First-principles data

ScNb3 in P2/m; DFT-PBE; cell volume per atom: 19 Å³ per atom